Simulation summary

elementary step HCOOH* → COOH* + H* on EtCp-covered Ru(0001) (1.3 EtCp nm⁻²), 1.59 nm² cell
functional: harmonic transition-state theory on optB88-vdW//rev-vdW-DF2
remark: the same calculation in rev-vdW-DF2 missed its lab check on clean surfaces' barriers; any barrier to entering the layer is left out
log10 of the reactive sticking probability at 300 °C, assuming no blocking by the layer: 0.0

the reaction HCl* → Cl* + H* on Mo(110) precovered with 10.7 O per nm², 1.12 nm² cell
functional: harmonic transition-state theory on rev-vdW-DF2
remark: this method missed its lab check on clean surfaces' barriers; the layer has a lower arrangement that the search missed; any barrier to entering the layer is left out; the saddle is mainly another motion than the bond's breaking
log10 of the reactive sticking probability at 300 °C, assuming no blocking by the layer: -0.3

reaction Ir(EtCp)(cod)* → Ir(cyclo[CCH2CH2CHCHCH2CH2CH])(EtCp)* + H* on Ir(111) precovered with 7.4 O per nm², 1.61 nm² cell, cod: 1,5-cyclooctadiene
functional: harmonic transition-state theory on RPBE//rev-vdW-DF2
remark: any barrier to entering the layer is left out; may be too fast, as any rise to the separated fragments isn't counted
log10 of the reactive sticking probability at 300 °C, assuming no blocking by the layer: -22.3

decomposition of surface-bound AlH2F to surface-bound AlHF and hydrogen adatom on Rh(111)
functional: harmonic transition-state theory on RPBE//rev-vdW-DF2
log10 of the reactive sticking probability at 300 °C: 0.0